Calculations on the band of the Si-O stretch of O bonded to Mg and Si (one mode per cell) at the reacting site after the step O-SiMe3* + MgCp2 → O-Mg(C5H5)* + Si(C5H5)Me3 (earlier: SiMe3(NMe2) binds at O-H and loses NMe2 as HNMe2) on α-cristobalite SiO2(101) with 4.9 single silanols per nm² (1.6 nm² cell) with rev-vdW-DF2 (remark: such values missed their lab check in r2SCAN+rVV10; the product may have lower forms) yield a harmonic vibrational frequency of 1006 cm-1.
With r2SCAN molecular dynamics, we obtain for one impact of a neutral 25 eV Br atom on pristine (1̄11) facet of m-HfO₂ (incident along the normal, aimed at a point 0.1 Å from the highest Hf atom, on a line that passes 1.69 Å from O at the top and 0.10 Å from Hf 0.9 Å below the top, slab at 0 K) (remark: the total energy wasn't well conserved; one trajectory, not a mean) a residual kinetic energy of the retained atoms when the run ends at 554 fs of 5.83 eV, a ΔPE at the last time step (554 fs) of 7.34 eV and an energy lost to the surrounding solid (modeled as damping) by the end of the simulation at 554 fs of 9.14 eV.